V2CuO6 (110) surface (space group P-1), slab thickness = 9.6 Å by WC (remark: doubtful: it includes the strain energy of another functional's geometry) → surface energy 0.7 J/m2
CuInSn (space group R-3m), (11-20) surface, 4.5 Å film by PBEsol → surface energy 0.7 J/m2
ZnBeGe2As4 (100) surface (space group I-42m), slab thickness = 5.5 Å by r²SCAN → surface energy 1.0 J/m2
CoSn4 (space group I41/acd), (110) surface, 4.3 Å film by HSE12 (remark: doubtful: it includes the strain energy of another functional's geometry) → surface energy 0.7 J/m2
PtPd6Ag2 (space group C2/m), (100) surface, 8.3 Å film by PBEsol → surface energy 1.7 J/m2
NiSrH6 (11-20) surface (space group R-3m), slab thickness = 4.7 Å by MACE-MPA-0+D3(BJ) (machine-learned potential) → surface energy 0.8 J/m2
ordered Mg0.5Zn0.5Pd (110) surface (space group P4/mmm), slab thickness = 8.3 Å by r²SCAN → surface energy 1.3 J/m2
WPtSrO6 (11-20) surface (space group P312), slab thickness = 10.5 Å by r²SCAN (remark: doubtful: a missing or small moment may come from starting with too little spin, or none) → surface energy 1.1 J/m2
YScCu (space group I4mm), (110) surface, 11.7 Å film by HSE06 (remark: doubtful: it includes the strain energy of another functional's geometry) → surface energy 1.1 J/m2
AlGa5Mg6 (001) surface (space group Immm), slab thickness = 6.4 Å by PBEsol → surface energy 0.8 J/m2
Al5GaCo6 (010) surface (space group Cmmm), slab thickness = 6.0 Å by PBEsol → surface energy 2.4 J/m2
delafossite CuScO2 (11-20) surface (space group R-3m), slab thickness = 9.6 Å by r²SCAN → surface energy 1.2 J/m2
La3NPBi (010) surface (space group P21/m), slab thickness = 6.5 Å by vdW-DF-cx (remark: doubtful: it includes the strain energy of another functional's geometry) → surface energy 1.1 J/m2
antiperovskite Cr3NAs (100) surface, slab thickness = 10.5 Å by SevenNet-0 (machine-learned potential) → surface energy 1.5 J/m2
LaAuZn2 (space group Cmcm), (001) surface, 13.5 Å film by MACE-MPA-0 (machine-learned potential) → surface energy 0.9 J/m2
TiMnFePt (space group F-43m), (110) surface, 4.2 Å film by optPBE-vdW (remark: doubtful: it includes the strain energy of another functional's geometry) → surface energy 2.0 J/m2